DFT results

We ran r2SCAN meta-GGA on YMgGeH (space group P-6m2) and found that its mass density is 4.59 g cm⁻³, its energy relative to the most stable decomposition products is 95 meV/atom and its cohesive energy E$_c$ is 3.61 eV atom⁻¹.